DFT results

Within DFT-r2SCAN, an additional O atom in a-W39Si23N38 (model-averaged, half filling of the ground-state site, ideal triplet O2 gas) (remark: not checked against measurements; a most stable site has a host atom moved to another place, and a lower one may have been missed; a site's energy may be too low, if the glass itself settled; a cell of the glass isn't fully settled; a learned potential made the glass) is found to have a log₁₀ P (gas pressure P in bar) at 25 °C of -120.7, a log₁₀ P (gas pressure P in bar) at 100 °C of -94.5 and a log₁₀ P (gas pressure P in bar) at 400 °C of -48.1.
an extra N atom in amorphous W4N (mean over cells, most stable site half filled in equilibrium with ideal N2 gas) was studied in DFT-r2SCAN (remark: not checked against measurements; the glass itself settled at a site, which makes this unsure; a learned potential made the glass), where its log₁₀ P (gas pressure P in bar) at 25 °C equals -36.3, its log₁₀ P (gas pressure P in bar) at 100 °C equals -27.1 and its log₁₀ P (gas pressure P in bar) at 400 °C equals -10.9.
Within RPBE on rescaled r²SCAN geometries, an additional He atom in a-Ta36Si14N50 (mean over cells, most stable site half filled in equilibrium with ideal He gas) (remark: not checked against measurements; a cell of the glass isn't fully settled; the glass itself settled at a site, which makes this unsure; a most stable site has a host atom moved to another place, and a lower one may have been missed; a learned potential made the glass) is found to have a log₁₀ P (gas pressure P in bar) at 25 °C of 20.7, a log₁₀ P (gas pressure P in bar) at 100 °C of 17.7 and a log₁₀ P (gas pressure P in bar) at 400 °C of 12.4.
Within DFT-r2SCAN, an additional H atom in a-Ru72B28 (in equilibrium with ideal H2(g), most favorable site 50% filled, mean across cells) (remark: this method missed its lab check on diffusion barriers; a learned potential made the glass) is found to have a log₁₀ P (gas pressure P in bar) at 25 °C of 6.3, a log₁₀ P (gas pressure P in bar) at 100 °C of 6.3 and a log₁₀ P (gas pressure P in bar) at 400 °C of 6.4.